Calculated properties

PbSn3Au2 [P-4m2, No. 115] was studied in r2SCAN, where its energy relative to the Pn-3m ordering equals -5.666 meV atom⁻¹.